We ran a mean-field microkinetic model on rev-vdW-DF2 (worse than guessing on published processes) on thermal-mode ALD of CoSi2, step 1 Co(CO)3(NO), step 2 SiH4, step 3 H2, on the Si-terminated CoSi2(111) growth surface (doses: 10 Pa for 2 s then 100 Pa for 10 s then 100 Pa for 10 s, with 5 s purges) (remark: this model missed its lab check; the model has no sink for the precursor's carbon, so any that stays limits growth; saturation is unsure, as dense layers rebuild the surface; no growth of CoSi2, with solid SiO2 favoured; that may be false, as this functional puts deposition too far uphill) and found that its net areal density of Co atoms added per cycle at 200 °C is 0.0061 atoms/nm², its net areal density of Si atoms added per cycle at 200 °C is 0.012 atoms/nm², its net areal density of Co atoms added per cycle at 300 °C is 0.15 atoms/nm² and its net areal density of Si atoms added per cycle at 300 °C is 0.29 atoms/nm².
We ran a mean-field microkinetic model on RPBE//rev-vdW-DF2 (worse than guessing on published processes) on two-step (AB) thermal ALD of Co on single-crystal Co(0001), A = CoH(PF3)4, B = NH3 (doses: 10 Pa for 2 s then 100 Pa for 10 s, with 5 s purges) (remark: this model missed its lab check; no growth of Co; that may be false, as this functional puts deposition too far uphill) and found that its net areal density of Co atoms added per cycle at 100 °C is 0.00 atoms/nm², its net areal density of Co atoms added per cycle at 200 °C is 0.00 atoms/nm², its net areal density of Co atoms added per cycle at 300 °C is 0.00 atoms/nm² and its net areal density of Co atoms added per cycle at 400 °C is 0.00 atoms/nm².